With HSE06 hybrid DFT, we obtain for SnTi6Pb2Sr3O18 (Cm) a calculated band gap of 2.82 eV. With r2SCAN meta-GGA, we obtain for AlInF4 (Pnma) a V/N of 13.6 Å3/atom. With r2SCAN with independent particles and HSE06's gap, we obtain for Zn3Ge2Te5 (R3m) a polarization anisotropy of the absorption onset of 0.14 eV, a high-frequency dielectric constant ε∞ in the independent-particle approximation of 13.88, a maximum theoretical power conversion efficiency (PCE) of a solar absorber layer 30 nm thick of 22.2 % and a linear absorption coefficient at a wavelength of 589 nm of 24.72 per μm. Calculations on Al2BeSe4 (Fd-3m) with r2SCAN meta-GGA yield a V/N of 19.6 Å3/atom.